compound & system & functional & remark & result \\
\hline
wurtzite ZnO with Be on 25% of the cation sites & (0001) film at +1% biaxial strain, one quasi-random Zn36Be12O48 cell, uniform polarization reversal through the layered hexagonal structure & DFT (PBEsol) & not checked against measurements & energy barrier to polarisation reversal, ΔEb 205.5 meV per formula unit; energy difference between the reversed and initial states at fixed dopant positions -2.5 meV per formula unit; Ps along c (ΔP/2) 88.9 μC/cm² \\
Pca2₁ Hf0.5Zr0.5O2 with Sr on 6.25% and Ta on 12.5% of the cation sites & 0 GPa, one Hf13Zr13Ta4Sr2O64 quasirandom supercell, spatially uniform +P to −P switching, tetragonal pathway & r2SCAN+rVV10 & not checked against measurements & energy barrier to polarisation reversal, ΔEb 47.5 meV per formula unit; energy difference between the reversed and initial states at fixed dopant positions -16.9 meV per formula unit; Ps along c (ΔP/2) 50.4 μC/cm² \\
wurtzite AlN with Mg on 16.7% of the cation sites and Ti on 16.7% of the cation sites & (0001) film at +1% biaxial strain, one quasi-random Al32Mg8Ti8N48 cell, uniform polarization reversal through the layered hexagonal structure & DFT (PBEsol) & not checked against measurements & energy barrier to polarisation reversal, ΔEb 154.9 meV per formula unit; energy difference between the reversed and initial states at fixed dopant positions -1.7 meV per formula unit; Ps along c (ΔP/2) 117.2 μC/cm² \\
beryllium-doped Hf0.5Zr0.5O2 in the polar Pca2_1 phase, Be on 3.12% of cation sites with compensating V_O on 1.56% of O sites & (111)-oriented film at 0% biaxial strain, single Zr16Hf15BeO63 special quasirandom structure, lowest unconstrained polarization-switching path found for 32 formula units & r2SCAN+rVV10 & not checked against measurements & energy barrier to polarisation reversal, ΔEb 30.1 meV per formula unit \\